According to ωB97X-D3(BJ), the transition state of the gas-phase abstraction Pt(CH3)2(cod) + OH → Pt(cyclo[CH2CH2CHCHCH2CHCHCH])(CH3)2 + H2O (doublet path; cod: 1,5-cyclooctadiene) has a C-H distance (breaking bond) of 1.19 Å, a C-H Mayer bond order (breaking bond) of 0.71, a O-H distance (forming bond) of 1.38 Å and a O-H Mayer bond order (forming bond) of 0.32.
At the HISS level, a Ga vacancy with added 2 H near the interface of amorphous Al2O3 on amorphous InGa3Zn2O8 (2.2 Å into the amorphous InGa3Zn2O8 from interface 1) (remark: one site in one model; shallow levels aren't counted; includes a wider rearrangement of the stack) shows a stable charge with the Fermi level at the VBM of amorphous InGa3Zn2O8 of 3 e and a stable charge with the Fermi level at the CBM of amorphous InGa3Zn2O8 of -1 e.
At the r2SCAN+rVV10 level, the reaction Ru(cymene)(chd·H)* + H2 → RuH(cymene)(chd·H)* + H* (with that H on an atom that held the fragment) on methylated amorphous SiO2 (a model of SiOCH), with 2.8 Si-CH3 and 1.4 OH per nm², carrying the product of O-H* + Ru(cymene)(chd) → O-Ru(cymene)(chd·H)* (supercell area of 1.45 nm²) (remark: a product has no bond to the surface, and might desorb; one patch of a glass that a learned potential made; other bonds change too; the slab may have a lower form) shows a length of the new H-O bond in the product of 0.98 Å and a length of the new Ru-H bond in the product of 1.59 Å.
According to DFT (r2SCAN), substitutional Mo in cubic metallic silver (space group Fm-3m) has a relaxation volume (216-site supercell) of 2.1 Å³, a distance from the defect atom to the nearest Ag atom of 2.91 Å, a Bader charge of the Mo defect atom of 0.64 e and a local magnetic moment of the Mo defect atom along the cell's of 2.96 μB.
At the RPBE//rev-vdW-DF2 level, conversion of surface-bound cyclo[CH(O)CHCHCHCHCH] to cyclo[CCHCH(O)CHCHCH] by O adatoms, with OH* as co-product, on Rh(211) (remark: not checked against measurements) shows a reaction energy (each species adsorbed separately) of 0.50 eV.
According to r2SCAN+rVV10, a surface Ru atom (bonded to O and 9 Ru, and to Hf of the adsorbate; 1.2 Å below the adsorbate-free surface's top heavy atom; one of 2 alike) beside the adsorbed product of the step Hf(NMe2)4 → Hf(NMe2)3* + NMe2* on Ru(0001) surface with a 1/4 ML p(2×2) oxygen adlayer in hcp hollow sites (adsorbed at an areal density of 0.99/nm²) (remark: the product may have lower forms) has a bond length Ru-O of 2.08 Å, a shortest bond length Ru-Ru of 2.54 Å, a longest bond length Ru-Ru of 2.83 Å and a bond length Ru-Hf (to the adsorbate) of 2.74 Å.
According to harmonic transition-state theory on rev-vdW-DF2, the reaction MoOCl3* → MoCl3* + O* on Mo/Si-terminated tetragonal MoSi2(110) (remark: this method missed its lab check on barriers; no saddle, as the path falls straight to the products) has a log10 of the forward rate constant in s⁻¹ (200 °C) of 5.0, a log10 of the forward rate constant in s⁻¹ (300 °C) of 6.3, a log10 of the forward rate constant in s⁻¹ (400 °C) of 7.3, a log10 of the backward rate constant in s⁻¹ (300 °C, per site at unit coverages) of 8.5 and a log10 of the reaction probability per collision from the gas (300 °C) of 0.0.
According to r2SCAN+rVV10, anion-substituted WZ Al0.75Sc0.25N ([P] = 4.17% of anions) (zero stress, one Al36Sc12P2N46 special quasirandom structure (SQS)) has an effective coordination number of P of 4.2 and a mean bond length of P of 2.341 Å.
According to rev-vdW-DF2//r2SCAN+rVV10, the reaction O-H* + O-BCl2* → (O)2BCl* + HCl (later ligand exchange; following O-H* + BCl3 → O-BCl2* + HCl; the grafted B is bonded to one O of the surface) on hydroxylated α-Al2O3 substrate, (0001) face, bridging OH site density 15.3 nm⁻² (surface supercell of 1.37 nm²) (remark: r2SCAN+rVV10 missed its lab check on barriers) has an activation barrier of 0.43 eV, a reverse barrier (from the adsorbed products) of 0.85 eV and an overall barrier (largest rise from any state to a later one, desorption included) of 0.59 eV.
According to r2SCAN+rVV10, CH4 on amorphous InGaZnO4 with 6.9 OH/nm² (adsorbed as the whole molecule, 0.86 per square nanometre) (remark: one small patch, and a learned potential made the glass; the surface is metastable, as it has a lower form) has a deformation energy of the surface of 0.05 eV, a deformation energy of the adsorbate of 0.00 eV, an interaction energy of the deformed adsorbate and surface of -0.32 eV, a nonlocal dispersion term of the adsorption energy of -0.15 eV, a zero-point energy change on adsorption of 0.05 eV and a highest harmonic wavenumber of the adsorbate of 3124 cm-1.
At the ωB97M-V/SMD//B3LYP-D4 level, the second transition state in the aqueous cleavage of the Ge-N bond of Ge(OH)3-NH2 (a cluster model of the oxidised surface of a nitride of Ge) by HF with H3O⁺ (3 further explicit waters, etchant at 1 mol/L, its parts already together, associative path; at this point: Ge-N breaks) shows a Ge-N Wiberg bond order (bond to the leaving group) of 0.08, an intrinsic atomic orbital charge on the central Ge of 1.84 e and an intrinsic atomic orbital charge on the leaving N of -0.85 e.
At the ωB97X-D3(BJ) level, the Ga(C2H5)3···H pre-reaction complex for gas-phase abstraction leading to Ga(C2H4)(C2H5)2 + H2 (spin doublet) shows a C-H distance (bond that the reaction breaks) of 1.10 Å, a C-H Mayer bond order (bond that the reaction breaks) of 0.97, a H-H distance (bond that the reaction forms) of 3.17 Å and a H-H Mayer bond order (bond that the reaction forms) of 0.00.
According to CCSD(T)//ωB97X-D3(BJ), the gas-phase dissociative electron attachment e⁻ + SiCl2(SMe2) → SiCl(SMe2)⁻ + Cl (remark: not checked against measurements; a ground state's spin is unsure) has a thermochemical threshold energy at 0 K of 3.51 eV.
At the r2SCAN+rVV10 level, the short-circuited TiN(111)/wz-Al0.67Sc0.33N(0001)/TiN(111) heterostructure with each electrode terminated by its Ti plane (8 cation planes thick, ordered alloy with zigzag chains of the rarer cation, rock-salt TiN strained to fit the film, abrupt single-domain model, with 1/3 N removed for each outermost cation at its top interface, polarized away from the top interface, planes counted from the interface that the polarization points away from) (remark: not checked against measurements; the electrode is strained by up to 5.6%) shows an out-of-plane polar cation-anion offset in cation plane 8 of 0.57 Å.
At the DFT (r2SCAN) level, H_i close to the Ge(001)–GeO2 boundary (depth of 1.7 Å in amorphous GeO2 from interface 1, 1 O neighbor(s) in charge state +1, 1 H neighbor(s) in charge state -1) (remark: one site in one model; its rebonding leaves an atom further out short of a bond; the defect moves or rebonds away from this site; its depth differs with its charge; the same calculation in HSE06 missed its lab check) shows a transition level above valence band of Ge (+1/-1) of 0.17 eV.
According to ωB97M-V//ωB97X-D3(BJ), the dissociative attachment process e + C2F3Cl → F⁻ + CFClCF in the gas phase (parent molecule: chlorotrifluoroethylene) (remark: not checked against measurements) has a thermochemical threshold energy at 0 K of 2.16 eV.
At the ωB97M-V/SMD//B3LYP-D4 level, the H3O⁺-promoted hydrolysis of the Si–N bond of the Si3N4 model cluster Si(NH2)2F-NHSiH3 in water (associative pathway, 2 additional explicit waters, etchant concentration 1 mol/L) (remark: this method missed its lab check; the change with temperature is unreliable; probably overstates the barrier, as another protonated group would leave first; another path, with a much lower barrier, may be taken instead; ωB97M-V's Si-N barriers are far below those from measured etch rates) shows a Gibbs energy barrier at 80 °C (largest rise from the reactants or any minimum reached first) of 47.5 kJ/mol, a log10 of the Eyring rate per bond in s⁻¹ (80 °C, 1 mol/L of etchant) of 5.8, a Gibbs energy barrier at 160 °C (largest rise from the reactants or any minimum reached first) of 51.1 kJ/mol and a log10 of the Eyring rate per bond in s⁻¹ (160 °C, 1 mol/L of etchant) of 6.8.
According to DFT (r2SCAN), orthorhombic SrNiGe (space group Pnma) (r2SCAN-optimized geometry with lattice parameters b < a < c) has a product ρλ of resistivity and mean free path (constant mean free path, along a) of 52.8 ×10⁻¹⁶ Ω m², a product ρλ of resistivity and mean free path (constant mean free path, along b) of 19.2 ×10⁻¹⁶ Ω m², a product ρλ of resistivity and mean free path (constant mean free path, along c) of 23.0 ×10⁻¹⁶ Ω m² and a product ρλ of resistivity and mean free path (constant mean free path, from the conductivity's mean over directions) of 26.2 ×10⁻¹⁶ Ω m².
At the DD-r2SCAN level, a substitutional C impurity at the N site in 2H-aluminium nitride (charge-state-specific ground-state geometry) (remark: not checked against measurements) shows a lowest principal value of the elastic dipole (positive if it expands the crystal) (charge +1, Fermi level at the valence band top) of 1.2 eV, a middle principal value of the elastic dipole (positive if it expands the crystal) (charge +1, Fermi level at the valence band top) of 7.9 eV and a highest principal value of the elastic dipole (positive if it expands the crystal) (charge +1, Fermi level at the valence band top) of 9.9 eV.
According to ωB97X-D3(BJ), gaseous Zn(MeCp)2⁺ (doublet, cation of: bis(methylcyclopentadienyl)zinc) has a shortest Zn-C distance (center to ligand) of 2.048 Å, a longest Zn-C distance (center to ligand) of 3.361 Å and a MeCp-Zn-MeCp angle of 144 degrees.
According to DFT (PBEsol), B at an interstitial site in cubic molybdenum (space group Im-3m) (remark: not checked against measurements) has a formation energy relative to that of B's most stable site of 0.00 eV.
According to DFT (r2SCAN), cleavage through a sheet of Mo on Al sites in the (111) plane of Al (space group Fm-3m) (3.63 Mo per nm² or 1 per 4 primitive cells of the plane, neutral cell, cut between atomic planes 2.30 Å apart) has a rigid separation energy (at a rigid opening of 2.2 Å) of 2.042 J/m² and a rigid separation energy (rigidly separated, far apart) of 2.270 J/m².
At the DFT-LDA level, rutile TiO2 ((111)-oriented film under +2% biaxial strain, space group C2/c, axes of the ideal rutile cell with a ≤ b, single domain, 0 K, constant strain) (remark: the same calculation in r2SCAN+rVV10 missed its lab check; functionals give different space groups; undoped rutile TiO2 comes out much too soft) shows a lowest principal static permittivity of 161, a middle principal static permittivity of 202 and a highest principal static permittivity of 930.
At the DFT-LDA level, wurtzite AlN with In on 33.3% of the cation sites ((0001) film at -3% biaxial strain, one quasi-random Al32In16N48 cell) (remark: not checked against measurements) shows a longitudinal sound speed along c at open circuit of 8.88 km/s.